Calculated properties

The band of the O-H stretch of hydrogen-bonded OH bonded to Si (the higher in wavenumber of 2 such; one mode per cell) at the reacting site after the step O-H* + HfCl4 → O-HfCl3* + HCl on hydroxylated α-quartz SiO<sub>2</sub>(10-10) with 7.6 vicinal Si–OH per nm² (computational cell 1.3 nm² in area) was studied in DFT-PBEsol (remark: not checked against measurements; the product may have lower forms; rough, from few k-points), where its infrared intensity per cell, sum of the two in-plane polarizations equals 1900 km/mol.
The band of the scissor of NH2 bonded to Ru and Si (one mode per cell) at the reacting site after the step Ru(dmbd)(CO)3 → Ru(dmbd)(CO)2* + CO (dmbd = 2,3-dimethylbutadiene) on (0001) face of beta-Si<sub>3</sub>N<sub>4</sub> carrying 6.0 NH<sub>2</sub> sites and 6.0 NH sites per nm² (computational cell 1.5 nm² in area) was studied in rev-vdW-DF2 (remark: not checked against measurements; the product may have lower forms), where its integrated IR absorption intensity per cell, polarised along the surface normal equals 2.2 km/mol.